Simulation summary

[r2SCAN] Ni substituting for Si at the Σ3 (111)[1-10] symmetric tilt grain boundary in fluorite NiSi2, substituting on the most compressed Si site, one antisite atom per 0.88 nm² (remark: not checked against measurements): energy change on moving the solute from a substitutional site in bulk NiSi2 to the segregation site = 1.56 eV